Calculated properties

At the HSE06 at r²SCAN's lattice level, interstitial fluorine in 4H-SiC (4H host, defect with charge -1 and trigonal C3v symmetry) (remark: further local modes may be missing) shows a mean distance from F to 3 Si neighbours (for the defect's F) of 1.867 Å.